Simulation summary

We ran LAK on r2SCAN geometries on an O atom (bonded to 1 Ga and 3 Zn at 1.86 to 2.16 Å) in amorphous Ga-Zn oxide (Ga:Zn = 1:2) (defect-free, quenched sample 2) (remark: such values missed their lab check; a learned potential made the glass) and found that its electric quadrupole coupling constant C_Q of the O-17 nucleus is 1.87 MHz.
When an O atom (in C4H10AlO4; bonded to 2 O) of the adsorbed product of the step O-AlMe(OiPr)* + O3 → O-Al(OiPr)(OOOMe)* (earlier: AlMe2(OiPr) monomer binds at O-H and loses Me as CH4) on (101) face of alpha-cristobalite SiO₂ carrying 4.9 hydroxyls per square nanometre as single silanols (coverage 0.61 × 10¹⁴ cm⁻²) is calculated with PBEsol ΔSCF on r2SCAN+rVV10 geometries (remark: its lab check passed, but had no case like this; the product may have lower forms; less sure, as electrons probably drifted into a level that the hole pulls down), the oxygen 1s ionisation energy referred to the adsorbate-free surface's vacuum level after calibration against a single measured line is 540.72 eV and the O 1s binding energy shift relative to the substrate peak is 2.78 eV.
We ran r2SCAN on Crᵢ diffusion in w-aluminum nitride (path: the lowest for long-range travel within one plane, charge +3) (remark: not checked against measurements) and found that its barrier height for migration is 2.45 eV.
When an In atom (bonded to 5 O at 2.05 to 2.17 Å) in amorphous indium gallium zinc oxide with an atomic ratio of In:Ga:Zn = 2:1:2 (no defects, quench #3) is calculated with r2SCAN with semicore states (remark: such values missed their lab check, which had only other elements; a learned potential made the glass; the sign means little, as η is near 1), the quadrupole coupling constant C_Q of ¹¹⁵In is -136 MHz.
We ran r2SCAN with HSE06 band edges on the S_O defect in hafnon (hafnium silicate) (remark: an unsure finite-size correction; the host's gap may be too narrow) and found that its transition level (+2/+4) above Ev is 1.25 eV and its transition level (+2/+4) below Ec is 6.00 eV.
We ran r2SCAN on an isolated 0.67 nm thick (111) slab of iridium (Ir) (Fm-3m) (slab of 3 atomic layers, ordered H adlayer (7.8 atoms/nm²) on the top surface, 300 K, transport along [1-21]) (remark: not checked against measurements) and found that its ballistic conductance normalised to width is 13.6 G₀/nm, its ballistic conductance per unit area is 1.58 ×10¹⁵ S/m², its ballistic conductance per area normalized to the bulk value is 0.794, its conductivity relative to bulk at the same constant relaxation time is 0.645 and its ballistic conductance ratio G/G_clean (same crystallographic direction) is 0.772.
When GaN(0001) with NH₂ on three of every four top Ga atoms and NH₃ on the fourth, with adsorbed HBr (coverage 0.95 per nm², reacted: split into Br (unbound) and H (on N), 1 Br-H bond opened) is calculated with rev-vdW-DF2//r2SCAN+rVV10 (remark: not checked against measurements; the slab has an unscreened polarization field), the adsorption energy of the reacted state relative to the gas-phase molecule (negative if exothermic) is -1.20 eV.
When interstitial hydrogen in amorphous indium gallium zinc oxide (In:Ga:Zn = 1:3:2) (Fermi energy at EC, chemical potential set by ½H₂) is calculated with HSE06 (remark: a learned potential made the glass; not checked against measurements; some of its traps are shallow in r2SCAN, and may ionise in a larger cell), the root-mean-square deviation of the formation energy from its site average, charge -1 is 0.29 eV.
We ran ωB97M-V//ωB97X-D3(BJ) on gaseous Hf(MeCp)(NMe2) (name: (dimethylamido)(methylcyclopentadienyl)hafnium) (remark: not checked against measurements; a ground state's spin is unsure; spin-contaminated) and found that its IE_v is 6.04 eV, its adiabatic ionization potential with rearrangement of the cation is 5.46 eV, its vertical electron affinity (VEA) is 0.20 eV and its adiabatic electron affinity (EA_a) is 0.26 eV.
When the reaction Zr* + 4 F* + 3 SiCl4(g) → Zr vacancy + ZrFCl3(g) + 3 SiFCl3(g) at a top Zr atom (originally bonded to 6 F) on β-ZrF4(-111) (1.80 nm² cell) is calculated with HSE06-D3(BJ)//r2SCAN+rVV10 (remark: r2SCAN+rVV10 missed its lab check on which materials etch), the overall reaction energy, normalised to the number of atoms removed is 1.54 eV.
We ran r2SCAN+rVV10//rev-vdW-DF2 on cyclo-CH₂CH₂CH₂CH₂CHCH adsorbed on Mo(111) (remark: the same calculation in rev-vdW-DF2 missed its lab check) and found that its E_ads (negative if bound) is -1.91 eV and its formation energy relative to CH₄(g) and H₂(g) is 4.00 eV.
We ran ωB97M-V//ωB97X-D3(BJ) on the gas-phase dissociation CoHCl2 → CoHCl + Cl (remark: not checked against measurements) and found that its bond dissociation energy (BDE) at 0 K is 2.64 eV.
When the reaction HfH3* + F* → Hf vacancy + HfH3F(g) at a top Hf atom (originally bonded to 6 F) on amorphous HfF4 (1.39 nm² cell) is calculated with r2SCAN+rVV10 (remark: not checked against measurements; includes a rearrangement of the surface; one site of one small amorphous model), the etch product desorption energy is 3.63 eV.
We ran rev-vdW-DF2 on Mo(cyclo[CCHCHCHCH]) adsorbed on Si-terminated tetragonal MoSi2(112) and found that its net Bader charge of the adsorbate is -0.49 e, its work function change upon adsorption at one adsorbate per 1.24 nm² is -0.35 eV and its highest harmonic vibrational frequency of the adsorbate is 3148 cm⁻¹.
We ran HSE06 on r2SCAN geometries on an O atom (bonded to 2 In and 2 Zn; 2.83 Å from the defect) at an O vacancy holding one H (charge +1; as H on metal; the missing O was bonded to 3 In and 1 Zn; nearest metals In at 2.0 Å, In at 2.3 Å, In at 2.5 Å, Zn at 2.6 Å and Zn at 2.6 Å) in amorphous In-Zn oxide (In:Zn = 1:1) (remark: such values missed their lab check; a learned potential made the glass) and found that its electric quadrupole coupling constant C_Q of the O-17 nucleus is -2.47 MHz.
When a surface Rh atom (bonded to 9 Rh, and to Cl of the adsorbate; level with the adsorbate-free surface's top heavy atom; one of 5 alike) beside reacted SiCl4 (split into Cl3Si (on Rh) and Cl (on Rh)) on Rh(111) (clean surface) (coverage 1.01 × 10¹⁴ cm⁻²) is calculated with r2SCAN on r2SCAN+rVV10 geometries (remark: other products may be lower), the net Bader charge of the rhodium atom in the ground state is 0.07 e, the Bader charge on core-ionised Rh, counting the hole's positive charge is -0.05 e and the peak-to-peak variation of the initial-state rhodium 3d5/2 shift among like atoms is 0.10 eV.